- Tl9SbAs2S9 [P3m1]: MACE-MPA-0 (machine-learned potential) energy of mixing from Tl3AsS3 and Tl3SbS3 in the R3m structure 2.969 meV/atom